Experimentally, InP (F-43m) has a hole mass of 0.64 m_e (weighted average), a shear modulus of 34 GPa, a Young's modulus of 93.8 GPa (zincblende, isotropic polycrystal average), a C11 of 101.1 GPa (298 K) and a C12 of 56.1 GPa (zincblende, 300 K).
Q: What does GGA-PBEsol give for InP?
A: The reciprocal of the direction-averaged inverse hole effective mass is 0.111 m_e, the Voigt–Reuss–Hill shear modulus is 32.27 GPa, the Hill Young's modulus E_H is 83.43 GPa, the elastic stiffness constant C11 is 94.84 GPa and the elastic stiffness constant C12 is 53.17 GPa.

Q: What does GLLB-SC give for HfSnS4 [I-4]?
A: The reciprocal of the direction-averaged inverse hole effective mass is 1.115 m_e.

Task: estimate the GGA-PBEsol result for AlB2P2As [I-4m2].
Answer: reciprocal of the direction-averaged inverse hole effective mass 0.280 m_e, Voigt–Reuss–Hill shear modulus 88.12 GPa, Hill Young's modulus E_H 213.6 GPa, elastic stiffness constant C11 253.3 GPa and elastic stiffness constant C12 31.67 GPa

Measurements on CdS (P63mc) find a hole mass of 0.8 m_e (density-of-states), a shear modulus of 15 GPa (hexagonal, polycrystal, 293 K), a Young's modulus of 42 GPa (hexagonal, 293 K, polycrystal average from single-crystal data), a C11 of 85.8 GPa and a C12 of 53.3 GPa (wurtzite).
Task: estimate the GGA-PBEsol result for wurtzite CdS.
Answer: reciprocal of the direction-averaged inverse hole effective mass 0.310 m_e, Voigt–Reuss–Hill shear modulus 17.19 GPa, Hill Young's modulus E_H 47.16 GPa, elastic stiffness constant C11 85.50 GPa and elastic stiffness constant C12 52.36 GPa

Task: estimate the r²SCAN result for dolomite (CaMgC2O6) (-1% equibiaxial strain in (0001)) (remark: doubtful).
Answer: reciprocal of the direction-averaged inverse hole effective mass 4.086 m_e

Q: What does GGA-PBE give for ordered MgS0.5Te0.5 [P-4m2]?
A: The reciprocal of the direction-averaged inverse hole effective mass is 0.596 m_e.

Q: What does DFT-LDA give for wurtzite BP [P6_3mc] (+1.6% equibiaxial strain in (11-20))?
A: The reciprocal of the direction-averaged inverse hole effective mass is 0.364 m_e.

Task: estimate the r²SCAN result for BaCu2Se2 [I4/mmm] (remark: doubtful).
Answer: reciprocal of the direction-averaged inverse hole effective mass 0.389 m_e

Task: estimate the revPBE+D3(BJ) result for wurtzite BN.
Answer: reciprocal of the direction-averaged inverse hole effective mass 0.693 m_e

Task: estimate the r²SCAN result for K3P [Fm-3m] (remark: doubtful).
Answer: reciprocal of the direction-averaged inverse hole effective mass 1.297 m_e

Q: What does GGA-PBEsol give for CaO (uniaxial [111] strain of -0.8%)?
A: The reciprocal of the direction-averaged inverse hole effective mass is 0.814 m_e, the elastic strain energy is 0.586 meV per atom and the uniaxial tensile stress (negative in compression) is -1.492 GPa.

Q: What does AM05 give for antifluorite Na2Se [Fm-3m]?
A: The reciprocal of the direction-averaged inverse hole effective mass is 0.783 m_e.

Q: What does PBE+D3 give for 2H-SnS2 [P-3m1] (ε_biax = -1.5% in the (0001) plane, all other strains zero)?
A: The reciprocal of the direction-averaged inverse hole effective mass is 0.581 m_e, the elastic strain energy is 5.289 meV per atom and the direction-averaged in-plane stress σ_ip (positive for tension) is -2.489 GPa.

Task: estimate the GGA-PBE result for antifluorite Rb2Te (remark: doubtful).
Answer: reciprocal of the direction-averaged inverse hole effective mass 2.394 m_e

When unstrained ZnO (P63mc) is measured, the hole mass is 0.59 m_e (overall value).
Task: estimate the GGA-PBE result for wurtzite ZnO [P63mc] (+0.8% biaxial strain in the (0001) plane).
Answer: reciprocal of the direction-averaged inverse hole effective mass 0.442 m_e

Q: What does PBEsol+D3 give for ordered Ga0.5In0.5P [P3m1]?
A: The reciprocal of the direction-averaged inverse hole effective mass is 0.190 m_e.

Q: What does GGA-PBEsol give for hexagonal Li3P [P63/mmc] (+1.5% biaxial strain in the (11-20) plane)?
A: The reciprocal of the direction-averaged inverse hole effective mass is 0.592 m_e, the Voigt–Reuss–Hill shear modulus is 33.11 GPa, the Hill Young's modulus E_H is 76.56 GPa, the elastic strain energy is 2.017 meV per atom and the direction-averaged in-plane stress σ_ip (positive for tension) is 1.445 GPa.

Task: estimate the GGA-PBE result for Al4P3As [R3m].
Answer: reciprocal of the direction-averaged inverse hole effective mass 0.338 m_e, Voigt–Reuss–Hill shear modulus 46.24 GPa, Hill Young's modulus E_H 115.8 GPa, elastic stiffness constant C11 148.1 GPa and elastic stiffness constant C12 47.53 GPa

As measured, unstrained PbSe (Fm-3m) has a hole mass of 0.34 m_e (300 K).
Task: estimate the GGA-PBE result for rock-salt PbSe [Fm-3m] (+1.5% biaxial strain in the (001) plane).
Answer: reciprocal of the direction-averaged inverse hole effective mass 0.125 m_e, elastic strain energy 5.015 meV per atom and direction-averaged in-plane stress σ_ip (positive for tension) 1.706 GPa

Task: estimate the optB86b-vdW result for zinc-blende Si0.5Ge0.5 (external pressure of 1.5 GPa).
Answer: reciprocal of the direction-averaged inverse hole effective mass 0.150 m_e

Task: estimate the GGA-PBE result for AlBN2 [P3m1].
Answer: reciprocal of the direction-averaged inverse hole effective mass 0.807 m_e

Task: estimate the PW91 result for CaPb3Te4 [Pm-3m].
Answer: reciprocal of the direction-averaged inverse hole effective mass 0.111 m_e

Q: What does LAK give for antifluorite Na2O (uniaxial [001] strain of -3%) (remark: doubtful)?
A: The reciprocal of the direction-averaged inverse hole effective mass is 1.714 m_e.

When unstrained C (diamond, Fd-3m) is measured, the hole mass is 1.1 m_e (300 K).
Task: estimate the WC result for C [Fd-3m] (+1.6% biaxial strain in the (001) plane).
Answer: reciprocal of the direction-averaged inverse hole effective mass 0.338 m_e, elastic strain energy 10.04 meV per atom and direction-averaged in-plane stress σ_ip (positive for tension) 17.02 GPa

Q: What does GGA-PBE give for GaAlN2 [R3m]?
A: The reciprocal of the direction-averaged inverse hole effective mass is 0.506 m_e.

Task: estimate the GGA-PBEsol result for KLaS2 [R-3m].
Answer: reciprocal of the direction-averaged inverse hole effective mass 0.760 m_e, Voigt–Reuss–Hill shear modulus 23.93 GPa, Hill Young's modulus E_H 59.96 GPa, elastic stiffness constant C11 84.68 GPa and elastic stiffness constant C12 26.12 GPa

Task: estimate the GLLB-SC result for ScAgSe2 [P-3m1] (+0.75% equibiaxial strain in (0001)).
Answer: reciprocal of the direction-averaged inverse hole effective mass 0.304 m_e

Q: What does GGA-PBEsol give for YScGaN3 [P3m1]?
A: The reciprocal of the direction-averaged inverse hole effective mass is 0.629 m_e, the Voigt–Reuss–Hill shear modulus is 79.94 GPa, the Hill Young's modulus E_H is 210.9 GPa, the elastic stiffness constant C11 is 347.2 GPa and the elastic stiffness constant C12 is 140.1 GPa.

Q: What does GGA-PBE give for BeZnSe2 [R3m] (+0.5% equibiaxial strain in (0001))?
A: The reciprocal of the direction-averaged inverse hole effective mass is 0.338 m_e.

Task: estimate the GGA-PBEsol result for YAlN2 [P3m1] (+2% biaxial strain in the (0001) plane) (remark: doubtful).
Answer: reciprocal of the direction-averaged inverse hole effective mass 2.178 m_e

Experiment gives unstrained CdTe (zincblende, F-43m) a hole mass of 0.66 m_e.
Q: What does PBE+SOC give for CdTe (ε_biax = +1% in the (001) plane, all other strains zero)?
A: The reciprocal of the direction-averaged inverse hole effective mass is 0.092 m_e.

Q: What does GGA-PBEsol give for CsAu [Pm-3m]?
A: The reciprocal of the direction-averaged inverse hole effective mass is 0.137 m_e.